FeBi₂F₈ in C2/m, +1% biaxial strain in the (001) plane
functional: PBEsol+U+SOC
largest spin moment on one atom: 3.799 μB
largest orbital moment on one atom, in size: 0.087 μB

MgHfNi₄ in F4̄3m, -3.6% biaxial strain in the (001) plane, other dimensions held
functional: hybrid DFT (HSE06)
calculated band gap: 0.0 eV

CsSbTe2 in R3m
functional: PBE0
volume: 39 Å³/atom

MnRhCoSi in F4̄3m
functional: DFT (r2SCAN)
remark: without LO-TO splitting
top optical phonon: 286 cm-1

MnS₆F₂ in C2/m, -3.6% biaxial strain in the (010) plane
functional: rev-vdW-DF2
largest spin moment on one atom: 4.425 μB
energy relative to the unstrained cell: 14.62 meV/atom
mean in-plane stress, positive in tension: -3.443 GPa

MoGa in I41/amd
functional: PBEsol+DMFT
largest lasting moment of a d shell in the paramagnet: 0.137 μB
largest instantaneous moment of a d shell: 1.796 μB
mass enhancement of the quasiparticles: 1.172

TiMoGe₄ in F222
functional: DFT (PBEsol)
density of states within about 0.2 eV of the Fermi level: 0.522 states/eV per atom

CaCoSb2 in P4/nmm, at 4 GPa
functional: MACE-MPA-0 (machine-learned potential)
volume: 22 Å³/atom

Mg₂ZrPbO₆ in R3
functional: hybrid DFT (HSE06)
calculated band gap: 4.0 eV

Hf3SnO8 in P-4m2
functional: SCAN
remark: doubtful: it includes the strain energy of another functional's geometry
energy of formation: -3.3 eV/atom

ordered Mg₁.₅Zn₀.₅Au in Cmmm, -2% uniaxial strain along [010]
functional: DFT (r2SCAN)
lattice constant a: 4.464 Å
lattice constant b: 13.24 Å
lattice constant c: 3.489 Å
density: 8.571 g/cm³
mean distance to the nearest neighbour: 2.797 Å
shortest distance from Au to its first shell of neighbours: 2.761 Å

ZnAt₂ in I4̄2d
functional: HISS
calculated smallest direct gap: 3.125 eV
hole mass (harmonic mean over directions): 0.543 m_e
shear modulus (Hill average): 5.44 GPa
Young's modulus (Hill average): 13.06 GPa
elastic constant C11: 12.47 GPa
elastic constant C12: 0.51 GPa